Formula & Symmetry & Theory & Theoretical minimum direct band gap [eV] \\
\hline
LuIn$_{3}$GaN$_{5}$ & R3m, no. 160 & PBEsol & 0.300 \\
TlSbTeO$_{6}$ & P312, no. 149 & HSE06 & 3.525 \\
ordered Mg$_{0.4}$Cd$_{0.6}$S & R3m, no. 160 & LDA & 1.716 \\
SrAgP & P6$_{3}$/mmc, no. 194 & HSE06 & 0.932 \\